{"compound": "BFePd", "space_group": "Cm, #8", "method": "PBE", "mean distance d_avg of the 15 nearest atoms from the Pd site [angstrom]": 2.655}